DFT results

Calculations on S substituting for Ge or Si at the NiSi₀.₅Ge₀.₅(010)/Si₀.₅Ge₀.₅(001) interface (sheet concentration of 1.62×10¹⁴ atoms/cm²) with DFT (r2SCAN) (remark: a lone dopant may differ; an idealized interface; this method failed its lab check) yield an energy on the Si site in the first atomic layer of NiSi₀.₅Ge₀.₅ relative to the main interface site of 0.12 eV, a solute energy relative to the main interface site (substituted for Si, second atomic layer on the NiSi₀.₅Ge₀.₅ side) of 0.44 eV, a solute energy relative to the main interface site (substituted for Ge, second atomic layer on the NiSi₀.₅Ge₀.₅ side) of 0.00 eV and an energy change on moving the impurity from the main interface site to the Ge site in the bulk of NiSi₀.₅Ge₀.₅ of 0.66 eV.
With DFT (r2SCAN), we obtain for interstitial H at the PtSi(110)/Si₀.₅Ge₀.₅(111) interface (sheet concentration of 1.25×10¹⁴ atoms/cm²) (remark: another sort of site lies lower; an idealized interface; this method failed its lab check) an interstitial energy in the Si₀.₅Ge₀.₅ interior with respect to the main interface site of 1.58 eV, a relative energy of the interface interstitial (main interface site as zero) of 0.00 eV, an energy change on moving the impurity from the main interface site to the Pt site in the bulk of PtSi of 1.15 eV, an interstitial energy in the PtSi interior with respect to the main interface site of 1.50 eV and an energy change on moving the impurity from the main interface site to the Si site in the bulk of PtSi of 0.98 eV.
With DFT (r2SCAN), we obtain for Ge(001)/TiGe₂(010) heterointerface with Se atoms occupying Ge sites (sheet concentration of 1.24×10¹⁴ atoms/cm²) (remark: the contact is strongly strained; an idealized interface; this method failed its lab check) a solute energy measured from the principal interface site (substitutional for Ge, third TiGe₂ atomic plane) of 0.41 eV and an energy change on moving the impurity from the main interface site to the Ge site in the bulk of TiGe₂ of 0.88 eV.
Calculations on Si(111)/NiSi(101) heterointerface with Te atoms occupying Si sites (sheet concentration of 1.95×10¹⁴ atoms/cm²) with DFT (r2SCAN) (remark: an idealized interface; this method failed its lab check) yield an energy change on moving the impurity from the main interface site to a substitutional site in the silicon interior of 2.28 eV, a site energy when replacing a host atom in the third silicon atomic layer, with the main interface site taken as zero of 1.42 eV, an E(Si site, 1st atomic layer of Si) − E(main interface site) of 1.02 eV, an energy on the Si site in the first atomic layer of NiSi relative to the main interface site of 0.00 eV and an energy change on moving the impurity from the main interface site to the Si site in the bulk of NiSi of 2.29 eV.
Calculations on Mg in place of Ge or Si at the interface of Si0.5Ge0.5 on Si(111) (1.95×10¹⁴ per cm²) with hybrid DFT (HSE06) (remark: the alloy is an ordered stand-in) yield an energy change on moving the impurity from the main interface site to a substitutional site in the silicon interior of 0.52 eV, an energy on the Si site in the first atomic layer of Si₀.₅Ge₀.₅ relative to the main interface site of 0.02 eV, a solute energy relative to the main interface site (substituted for Si, second atomic layer on the Si₀.₅Ge₀.₅ side) of 0.00 eV and an energy change on moving the impurity from the main interface site to the Si site in the bulk of Si₀.₅Ge₀.₅ of -0.05 eV.
With hybrid DFT (HSE06), we obtain for substitutional Te on the Si site at the type-B NiSi₂/Si(111) interface (sheet concentration of 1.95×10¹⁴ atoms/cm²) (remark: an idealized interface; the same calculation in r2SCAN failed its lab check) an energy change on moving the impurity from the main interface site to a substitutional site in the silicon interior of 1.46 eV, a site energy when replacing a host atom in the third silicon atomic layer, with the main interface site taken as zero of 1.07 eV, an energy on the Si site in the first atomic layer of NiSi₂ relative to the main interface site of 0.00 eV and an energy change on moving the impurity from the main interface site to the Si site in the bulk of NiSi₂ of 1.97 eV.
With DFT (r2SCAN), we obtain for NiSi₀.₅Ge₀.₅(010)/Si₀.₅Ge₀.₅(001) contact with Zr_Ni at the interface (sheet concentration of 1.62×10¹⁴ atoms/cm²) (remark: another sort of site lies lower; a lone dopant may differ; an idealized interface; this method failed its lab check) an energy change on moving the impurity from the main interface site to the Ge site in the bulk of Si₀.₅Ge₀.₅ of 2.70 eV, an energy change on moving the impurity from the main interface site to the Si site in the bulk of Si₀.₅Ge₀.₅ of 2.65 eV, a solute energy relative to the main interface site (substituted for Ni, second atomic layer on the NiSi₀.₅Ge₀.₅ side) of 0.00 eV, a solute energy measured from the principal interface site (substitutional for Si, third NiSi₀.₅Ge₀.₅ atomic plane) of -0.16 eV, a solute energy measured from the principal interface site (substitutional for Ni, third NiSi₀.₅Ge₀.₅ atomic plane) of 1.02 eV and a solute energy measured from the principal interface site (substitutional for Ge, third NiSi₀.₅Ge₀.₅ atomic plane) of -0.06 eV.
Calculations on the sodium interstitial defect at the interface formed by GaAs on the (110) face of germanium (sheet concentration of 1.46×10¹⁴ atoms/cm²) with DFT (r2SCAN) yield an E(interstitial in Ge interior) − E(main interface site) of 0.14 eV, a relative energy of the interface interstitial (main interface site as zero) of 0.00 eV and an interstitial energy in the GaAs interior with respect to the main interface site of 0.13 eV.